We ran HSE06 on a (10-10)-oriented surface of trigonal Br6 Ca2 Pb1 (space group P-31m, trigonal) (6.3 Å film) and found that its average nearest-neighbor distance is 2.826 angstrom, its film thickness t from the outermost nuclear positions is 4.526 angstrom and its minimum nearest-neighbour distance is 2.800 angstrom.
We ran PBEsol on the (100) surface of AgCu2Al4 (space group I4mm) (4.1 Å film) (remark: doubtful: the cell's symmetry or starting geometry may have kept it from a lower structure) and found that its average nearest-neighbor distance is 2.591 angstrom and its film thickness t from the outermost nuclear positions is 2.843 angstrom.
When the (001) surface of BaSn2O3 (space group Imma) (5.1 Å film) is calculated with r²SCAN, the average nearest-neighbor distance is 2.176 angstrom, the film thickness t from the outermost nuclear positions is 3.363 angstrom and the minimum nearest-neighbour distance is 2.029 angstrom.
We ran r²SCAN on a (100)-oriented surface of tetragonal Ag2 Al2 La1 (space group P4/nmm, tetragonal) (8.8 Å film) and found that its average nearest-neighbor distance is 2.728 angstrom, its film thickness t from the outermost nuclear positions is 6.896 angstrom and its minimum nearest-neighbour distance is 2.513 angstrom.
When a (11-20)-oriented surface of hexagonal Fr1 Sc1 Se2 (space group P6₃/mmc, hexagonal) (6.0 Å film) is calculated with HSE06, the average nearest-neighbor distance is 2.856 angstrom, the film thickness t from the outermost nuclear positions is 5.594 angstrom and the minimum nearest-neighbour distance is 2.538 angstrom.
When the (100) surface of Pd7BiTe2 (space group I4/mmm) (6.5 Å film) is calculated with r²SCAN, the average nearest-neighbor distance is 2.675 angstrom, the film thickness t from the outermost nuclear positions is 5.180 angstrom and the minimum nearest-neighbour distance is 2.604 angstrom.
We ran r²SCAN on a (110)-oriented surface of tetragonal Cu4 Mo1 Pt5 (space group P4/mmm, tetragonal) (7.8 Å film) and found that its average nearest-neighbor distance is 2.603 angstrom, its film thickness t from the outermost nuclear positions is 5.843 angstrom and its minimum nearest-neighbour distance is 2.580 angstrom.
When the (11-20) surface of Co2NiAl3 (space group P3m1) (6.7 Å film) is calculated with PBEsol, the average nearest-neighbor distance is 2.353 angstrom, the film thickness t from the outermost nuclear positions is 5.650 angstrom and the minimum nearest-neighbour distance is 2.242 angstrom.